CCSD(T)//PBE0-D3(BJ) gives the gas-phase reaction BMe2(SMe) → BMe2 + SMe (remark: not checked against measurements) a bond dissociation enthalpy at 298 K of 443.5 kJ/mol.
r²SCAN-D4//PBE0-D3(BJ) predicts that the gas-phase reaction Ru(CO)4(py) → Ru(CO)3(py) + CO (py: pyridine) (remark: this method missed its lab check) has a bond dissociation enthalpy at 298 K of 128.8 kJ/mol.
ωB97M(2)//PBE0-D3(BJ) predicts that the gas-phase reaction PbCl → Pb + Cl (remark: spin-orbit coupling is treated only roughly) has a bond dissociation enthalpy at 298 K of 304.8 kJ/mol.
ωB97M(2)//PBE0-D3(BJ) gives the gas-phase reaction MoO(OMe)4 → MoO(OMe)3 + OMe (remark: not checked against measurements) a bond dissociation enthalpy at 298 K of 285.7 kJ/mol.
PBE0-D3(BJ) predicts that the gas-phase reaction BCl3(NMe3) → BCl3 + NMe3 (remark: this method missed its lab check) has a bond dissociation enthalpy at 298 K of 126.9 kJ/mol and a reaction entropy at 298 K and 1 bar of 183 J/(mol K).
ωB97M(2)//PBE0-D3(BJ) predicts that the gas-phase reaction ZrCl3(O2CH) → ZrCl3 + O2CH (remark: not checked against measurements) has a bond dissociation enthalpy at 298 K of 511.7 kJ/mol.
ωB97M(2)//PBE0-D3(BJ) predicts that the gas-phase reaction LaCl3(NCMe) → LaCl3 + MeCN (NCMe: acetonitrile) (remark: not checked against measurements) has a bond dissociation enthalpy at 298 K of 108.4 kJ/mol.
r²SCAN-D4//PBE0-D3(BJ) predicts that the gas-phase reaction Sc(acac)3 → Sc(acac)2 + acac (acac: acetylacetonato) (remark: not checked against measurements; the functionals disagree widely) has a bond dissociation enthalpy at 298 K of 422.4 kJ/mol.
ωB97M-V//PBE0-D3(BJ) predicts that the gas-phase reaction InMe2(OAc) → InMe2 + OAc (remark: not checked against measurements) has a bond dissociation enthalpy at 298 K of 454.3 kJ/mol, a Gibbs energy of reaction at 298 K and 1 bar of 401 kJ/mol, a Gibbs energy of reaction at 500 K and 1 bar of 364 kJ/mol and a Gibbs energy of reaction at 700 K and 1 bar of 326 kJ/mol.
ωB97M(2)//PBE0-D3(BJ) predicts that the gas-phase reaction InMe2(CH2SiMe3) → InMe2 + CH2SiMe3 (remark: not checked against measurements) has a bond dissociation enthalpy at 298 K of 278.4 kJ/mol.
r²SCAN-D4//PBE0-D3(BJ) gives the gas-phase reaction MnBr(CO)5 → Mn(CO)5 + Br a bond dissociation enthalpy at 298 K of 255.6 kJ/mol.
ωB97M-V//PBE0-D3(BJ) gives the gas-phase reaction TeH(iBu) → TeH + iBu (remark: spin-orbit coupling is treated only roughly) a bond dissociation enthalpy at 298 K of 212.5 kJ/mol, a Gibbs energy of reaction at 298 K and 1 bar of 165 kJ/mol, a Gibbs energy of reaction at 500 K and 1 bar of 133 kJ/mol and a Gibbs energy of reaction at 700 K and 1 bar of 100 kJ/mol.
CCSD(T)//PBE0-D3(BJ) predicts that the gas-phase reaction ZnEt → Zn + Et has a bond dissociation enthalpy at 298 K of 50.7 kJ/mol.
PBE0-D3(BJ) gives the gas-phase reaction TaCl4(OSiMe3) → TaCl4 + OSiMe3 (remark: not checked against measurements) a bond dissociation enthalpy at 298 K of 455.9 kJ/mol and a reaction entropy at 298 K and 1 bar of 188 J/(mol K).
ωB97M-V//PBE0-D3(BJ) gives the gas-phase reaction Pd(PF3)4 → Pd(PF3)3 + PF3 (remark: not checked against measurements) a bond dissociation enthalpy at 298 K of 78.8 kJ/mol, a Gibbs energy of reaction at 298 K and 1 bar of 15 kJ/mol, a Gibbs energy of reaction at 500 K and 1 bar of -30 kJ/mol and a Gibbs energy of reaction at 700 K and 1 bar of -75 kJ/mol.
ωB97M-V//PBE0-D3(BJ) predicts that the gas-phase reaction Ti(OMe)3(OtBu) → Ti(OMe)2(OtBu) + OMe (remark: not checked against measurements; unsure, as CCSD(T) disagrees) has a bond dissociation enthalpy at 298 K of 373.3 kJ/mol, a Gibbs energy of reaction at 298 K and 1 bar of 319 kJ/mol, a Gibbs energy of reaction at 500 K and 1 bar of 279 kJ/mol and a Gibbs energy of reaction at 700 K and 1 bar of 240 kJ/mol.
ωB97M(2)//PBE0-D3(BJ) predicts that the gas-phase reaction Ca(dmamp)2 → Ca(dmamp) + dmamp (dmamp: 1-dimethylamino-2-methyl-2-propoxo) (remark: not checked against measurements) has a bond dissociation enthalpy at 298 K of 453.1 kJ/mol.
PBE0-D3(BJ) gives the gas-phase reaction SeMe(OMe) → SeMe + OMe (remark: not checked against measurements) a bond dissociation enthalpy at 298 K of 206.3 kJ/mol and a reaction entropy at 298 K and 1 bar of 150 J/(mol K).
r²SCAN-D4//PBE0-D3(BJ) predicts that the gas-phase reaction In(NMe2) → In + NMe2 (remark: not checked against measurements; spin-orbit coupling is treated only roughly) has a bond dissociation enthalpy at 298 K of 227.3 kJ/mol.
ωB97M-V//PBE0-D3(BJ) gives the gas-phase reaction MgPhCl → MgCl + Ph (remark: not checked against measurements) a bond dissociation enthalpy at 298 K of 310.6 kJ/mol, a Gibbs energy of reaction at 298 K and 1 bar of 264 kJ/mol, a Gibbs energy of reaction at 500 K and 1 bar of 231 kJ/mol and a Gibbs energy of reaction at 700 K and 1 bar of 198 kJ/mol.
ωB97M-V//PBE0-D3(BJ) gives the gas-phase reaction PtCl2(cod) → PtCl(cod) + Cl (cod: 1,5-cyclooctadiene) (remark: not checked against measurements) a bond dissociation enthalpy at 298 K of 352.5 kJ/mol, a Gibbs energy of reaction at 298 K and 1 bar of 306 kJ/mol, a Gibbs energy of reaction at 500 K and 1 bar of 275 kJ/mol and a Gibbs energy of reaction at 700 K and 1 bar of 243 kJ/mol.
PBE0-D3(BJ) predicts that the gas-phase reaction InH3(NCMe) → InH3 + MeCN (NCMe: acetonitrile) (remark: this method missed its lab check) has a bond dissociation enthalpy at 298 K of 50.4 kJ/mol and a reaction entropy at 298 K and 1 bar of 109 J/(mol K).
r²SCAN-D4//PBE0-D3(BJ) gives the gas-phase reaction CaEt2 → CaEt + Et (remark: not checked against measurements) a bond dissociation enthalpy at 298 K of 167.6 kJ/mol.
ωB97M-V//PBE0-D3(BJ) gives the gas-phase reaction AlMe2Cl(CO) → AlMe2Cl + CO (remark: this method missed its lab check) a bond dissociation enthalpy at 298 K of 28.3 kJ/mol, a Gibbs energy of reaction at 298 K and 1 bar of -13 kJ/mol, a Gibbs energy of reaction at 500 K and 1 bar of -41 kJ/mol and a Gibbs energy of reaction at 700 K and 1 bar of -69 kJ/mol.
ωB97M(2)//PBE0-D3(BJ) gives the gas-phase reaction Si(NMe2)3(OSiMe3) → Si(NMe2)3 + OSiMe3 (remark: not checked against measurements) a bond dissociation enthalpy at 298 K of 591.0 kJ/mol.
ωB97M-V//PBE0-D3(BJ) gives the gas-phase reaction TiCp(OtBu)3 → TiCp(OtBu)2 + OtBu (remark: not checked against measurements) a bond dissociation enthalpy at 298 K of 339.2 kJ/mol, a Gibbs energy of reaction at 298 K and 1 bar of 278 kJ/mol, a Gibbs energy of reaction at 500 K and 1 bar of 234 kJ/mol and a Gibbs energy of reaction at 700 K and 1 bar of 190 kJ/mol.
ωB97M-V//PBE0-D3(BJ) gives the gas-phase reaction PMe2(OSiMe3) → PMe2 + OSiMe3 (remark: not checked against measurements) a bond dissociation enthalpy at 298 K of 421.2 kJ/mol, a Gibbs energy of reaction at 298 K and 1 bar of 366 kJ/mol, a Gibbs energy of reaction at 500 K and 1 bar of 326 kJ/mol and a Gibbs energy of reaction at 700 K and 1 bar of 287 kJ/mol.
ωB97M-V//PBE0-D3(BJ) predicts that the gas-phase reaction Sc(NMe2)3 → Sc(NMe2)2 + NMe2 (remark: not checked against measurements) has a bond dissociation enthalpy at 298 K of 365.5 kJ/mol, a Gibbs energy of reaction at 298 K and 1 bar of 308 kJ/mol, a Gibbs energy of reaction at 500 K and 1 bar of 268 kJ/mol and a Gibbs energy of reaction at 700 K and 1 bar of 229 kJ/mol.
CCSD(T)//PBE0-D3(BJ) gives the gas-phase reaction BiMe2(NH2) → BiMe2 + NH2 (remark: not checked against measurements) a bond dissociation enthalpy at 298 K of 233.2 kJ/mol.
PBE0-D3(BJ) gives the gas-phase reaction Mo(OEt)5 → Mo(OEt)4 + OEt (remark: not checked against measurements) a bond dissociation enthalpy at 298 K of 288.1 kJ/mol and a reaction entropy at 298 K and 1 bar of 212 J/(mol K).
ωB97M(2)//PBE0-D3(BJ) predicts that the gas-phase reaction MoCl5(PMe3) → MoCl5 + PMe3 (remark: this method missed its lab check) has a bond dissociation enthalpy at 298 K of 145.2 kJ/mol.
CCSD(T)//PBE0-D3(BJ) gives the gas-phase reaction Ga(allyl)Cl2 → GaCl2 + allyl (remark: not checked against measurements; the program warned about an electronic state) a bond dissociation enthalpy at 298 K of 254.2 kJ/mol.